At the PBEsol level, the (11-20) surface of LiCrPBr [P3m1] (7.0 Å film) shows an ionization potential of 4.62 eV.